Simulation summary

HSE06 ΔSCF on r2SCAN+rVV10 geometries gives a surface Al atom (bonded to 6 O; 3.1 Å below the surface's top heavy atom; one of 10 alike) of hydroxylated (1-102)-oriented α-Al<sub>2</sub>O<sub>3</sub> slab with 4.1 singly coordinated and 4.1 bridging OH groups per nm² an aluminum 2p3/2 core-electron binding energy shift (ΔCEBE) from the same level in the substrate of 0.04 eV.